DFT results

According to GGA-PBEsol, Zr3MoPt2Si3 (space group Amm2) has a density of states within about 0.2 eV of the Fermi level of 0.307 states/eV per atom, a shear modulus (Hill average) of 102.7 GPa, a Young's modulus (Hill average) of 262.6 GPa, a Poisson's ratio (Hill average) of 0.278, a longitudinal speed of sound in a polycrystal of 5.897 km/s and a transverse speed of sound in a polycrystal of 3.268 km/s.

According to r2SCAN meta-GGA, MgCd4Se3S2 (space group C2) has a hole mass (harmonic mean over directions) of 0.400 m_e, a highest zone-centre vibration of the computed cell of 335.0 cm⁻¹ and an energy of mixing from MgCd4S5 and MgCd4Se5 in the I-4 structure of 0.85 meV/atom.

At the TASK level, Cd3ZnSTe3 (space group P3m1) shows a computed band gap of 1.55 eV.

According to rVV10, MnGaGe (space group P4/nmm) (biaxially strained by -1.2% in the (100) plane) has a density of states within about 0.2 eV of the Fermi level of 0.645 states/eV per atom, a spin polarisation near the Fermi level of -29.50 % and a largest spin moment on one atom of 1.926 μB. Experimentally, unstrained MnGaGe (Cu2Sb type, P4/nmm) has an ordered moment of 1.66 μB (for Mn, M(I) site).

At the GAM level, PbCd4Se5 (space group Imm2) shows a volume of 33.6 Å³ per atom.

At the GGA-PBEsol level, Ba2AgAs (space group R3m) shows an elastic constant C13 of 14.86 GPa, an elastic constant C33 of 33.51 GPa, an elastic constant C44 of 13.56 GPa, a Poisson's ratio (Hill average) of 0.290, a longitudinal speed of sound in a polycrystal of 2.743 km/s and a transverse speed of sound in a polycrystal of 1.491 km/s.

At the HISS level, Mg6LaZr (space group P4/mmm) shows a density of states within about 0.2 eV of the Fermi level of 0.468 states/eV per atom.

According to r2SCAN meta-GGA, Tl2PdHgBr6 (space group C2/m) (on the lattice of Tl2PdHgCl6) has a static dielectric constant of 11.9.

According to DFT-LDA, BaCaZn2Ag2 (space group P-3m1) has a computed band gap of 0.00 eV.

At the BEEF-vdW level, AgCl3 (space group R-3m) shows a volume of 28.4 Å³ per atom.

At the GGA-PBEsol level, Ge3C (space group R-3m) (+2.4% biaxial strain in the (0001) plane) shows a lowest optical phonon at the zone centre (negative if imaginary) of 51.55 cm⁻¹.

According to LAK, Rb2SnBrCl3I2 (space group Fmm2) has a computed band gap of 1.84 eV.

According to HSE06+D3(BJ), Hf2VS2Se3Te (space group Cm) has a computed band gap of 0.00 eV.

At the SevenNet-0 (machine-learned potential) level, In2Ga2AsSb3 (space group Pmm2) (biaxially strained by +1% in the (100) plane) shows a volume of 31.8 Å³ per atom.

According to SevenNet-l3i5 (machine-learned potential), Ta2Nb3Bi (space group Amm2) (remark: doubtful: it relaxed to a cell whose proportions differ from the given one's by over 8%) has a transverse speed of sound in a polycrystal of 1.157 km/s and an elastic Debye temperature of 146.4 K.

At the optPBE-vdW level, ZnCdO4 (space group P21/c) shows a hole mass (harmonic mean over directions) of 1.210 m_e, a highest zone-centre vibration of the computed cell of 800.6 cm⁻¹ and an energy of mixing from ZnO2 and CdO2 in the Pa-3 structure of 25.16 meV/atom.

At the r2SCAN+SOC level, Ti3Ru3C2N4 (space group P3m1) shows a volume of 10.1 Å³ per atom.

At the GGA-PBEsol level, Fr2CaZnI6 (space group P-3m1) (remark: without LO-TO splitting) shows a highest zone-center phonon of 214 cm⁻¹.

According to PET-MAD-S 1.6 (machine-learned potential), GaAlP2 (space group P-4m2) (3 GPa) has a volume of 19.7 Å³ per atom.

At the DFT-LDA level, NOClF4 (space group I4cm) shows a volume of 12.3 Å³ per atom.

According to DFT-LDA, BeHgMg2S4 (space group R3m) has an electron effective mass of 0.21 electron masses.

At the GGA-PBEsol level, HfPd2Mg (space group P63/mmc) shows a lowest optical phonon at the zone centre (negative if imaginary) of 69.69 cm⁻¹, a resistivity from phonons at 300 K (in the basal plane) of 21.58 μΩ cm, a resistivity from phonons at 300 K (along c) of 16.48 μΩ cm, an electron-phonon coupling constant λ of 0.323 and an electrons' mean free path at 300 K of 6.995 nm.

At the r2SCAN meta-GGA level, FeNi4 (space group I4/m) shows a density of states within about 0.2 eV of the Fermi level of 1.016 states/eV per atom, a spin polarisation near the Fermi level of -71.97 %, a shear modulus (Hill average) of 95.04 GPa, a Young's modulus (Hill average) of 247.8 GPa, a largest spin moment on one atom of 3.117 μB and a Poisson's ratio (Hill average) of 0.304.

At the optB88-vdW level, L12 Pt3Ag (space group Pm-3m) (+1% uniaxial strain along [110]) shows a computed band gap of 0.00 eV.

At the HISS level, Cs4RbCuO2Te (space group P4/mmm) shows a lowest optical phonon at the zone centre (negative if imaginary) of 31.41 cm⁻¹.

At the GGA-PBEsol level, Zr3FeRh2 (space group P4/mmm) shows a lowest optical phonon at the zone centre (negative if imaginary) of 64.47 cm⁻¹.

According to r2SCAN meta-GGA, CrCoGe (space group P63/mmc) has a lowest optical phonon at the zone centre (negative if imaginary) of 36.35 cm⁻¹.

According to PET-OMat-S (machine-learned potential), Pd4Sn (space group Cmmm) has a bulk modulus of 131 GPa.

At the r2SCAN meta-GGA level, In2AlGaSbAs3 (space group Cm) shows an electron effective mass of 0.05 electron masses.

At the HISS level, AgZn2Ga (space group R3m) shows a density of states within about 0.2 eV of the Fermi level of 0.249 states/eV per atom and a mean Fermi velocity of 10.83 10⁵ m/s.

According to r2SCAN meta-GGA, Mg2AlSi (space group Amm2) (constrained to the Mg2GaSi lattice) has a density of states within about 0.2 eV of the Fermi level of 0.208 states/eV per atom, a mean Fermi velocity of 8.750 10⁵ m/s, a Drude plasma energy (mean over directions) of 4.985 eV and a resistivity times mean free path, ρλ (mean over directions) of 19.55 10⁻¹⁶ Ω m².

According to r2SCAN meta-GGA, NbTiZnIn (space group P4mm) has a density of 7.691 g/cm³, a mean distance to the nearest neighbour of 2.796 Å, a lattice constant a of 2.892 Å, a lattice constant c of 8.285 Å and a mean distance from the Nb site to its 12 nearest neighbours of 2.924 Å.